First-principles data

compound  system  method  remark  per-pair energy of placing charges on the bare film's surfaces by reaction with HF and elimination of H2O (negative means energetically favourable) [eV]
substrate-free Hf0.5Zr0.5O2 film with a thickness of 8 cation layers, cut parallel to the (011) plane of the polar Pca21 crystal  c-axis polarization, Hf and Zr occupying alternate planes, 1×2 lateral cell, adsorbed F⁻ on the positive face and F on O sites on the negative face, each at a coverage of 1 per 75 Å²  LDA on r2SCAN+rVV10 geometries  not checked against measurements; includes the effect of the field from its faces' net charge; the bare film is only metastable  -4.292